Within TASK, a Si vacancy near the interface of nitrided SiO2 on the polar faces of 4H-SiC (3.2 Å into the 4H-SiC from interface 1, the Si face, (0001), of 4H-SiC against nitrided SiO2, at a site bonded to 4 C) (remark: one site in one model; a metastable level in HSE06; the defect moves or rebonds away from this site; its rebonding leaves an atom further out short of a bond; the same calculation in HSE06 missed its lab check) is found to have an Et − Ev (+1/-1), 4H-SiC of 1.34 eV.